Computed values

compound, symmetry, theory, total magnetic moment per atom [μB per atom]
orthorhombic BaCu₂Se₂, -, HSE06+D3, 0.00
LiY₆Mg₂₂, "Fm3̄m, cubic", r2SCAN, 0.00
Lu₄NiAu₃Pb₄, "P4̄3m, cubic", r2SCAN, 0.00
BiZnInOF6, P21/c, r2SCAN+rVV10, 0.00